Simulation summary

With DFT (r2SCAN), we obtain for a-W–Ni–B–P (33 at.% W, 25 at.% Ni, 17 at.% B and 25 at.% P) (remark: a learned potential made the glass; this method failed its lab check) a total thermal conductivity (100 K) of 1.44 W/(m K), a total thermal conductivity (150 K) of 2.03 W/(m K), a total thermal conductivity (200 K) of 2.61 W/(m K), a total thermal conductivity (250 K) of 3.18 W/(m K), a total thermal conductivity (400 K) of 4.94 W/(m K) and a total thermal conductivity (500 K) of 6.15 W/(m K).